Calculated properties

formula  space group  functional  remark  result
Im-3m Nb(110) on P-6c2 BaTiSi3O9(0001)  -  r2SCAN+rVV10  -  closest atomic contact across the interface 2.12 Å; interfacial dipole shift -0.212 eV
GaGeO3  P-31m, trigonal  r2SCAN  -  total magnetic moment per atom 0.00 μB per atom
rhombohedral Ba2NF(10-14) grown on cubic Si(110), fit 2  -  r2SCAN+rVV10  -  separation work 1.44 J m-2; closest atomic contact across the interface 1.70 Å; interfacial dipole shift -2.88 eV
cubic CoSi2(110) on top of tetragonal Si3Ge(112) [diamond structure (110)]  -  r2SCAN+rVV10 with HSE06 band edges  this method failed a lab check: a barrier's change between two metals on one substrate  barrier height Φ_Bn 0.383 eV; barrier height Φ_Bp 0.442 eV